Calculated properties

| crystal | theory | remark | activation energy for adatom hopping along the easiest direction [eV] |
|---|---|---|---|
| a single Mo adatom on monolayer WS2 under 1.5% of biaxial tension | rev-vdW-DF2 | the same calculation in r2SCAN+rVV10 missed its lab check on barriers; the adatom is metastable, as it's lower once it enters or rearranges the surface; assumes that the spin changes freely along the path; functionals disagree on its spin | 0.444 |
| single Cr atom adsorbed on monolayer 1T-HfS₂ | DFT (PBEsol) | the same calculation in r2SCAN+rVV10 missed its lab check on barriers; a closer site of lower spin may have been missed | 0.819 |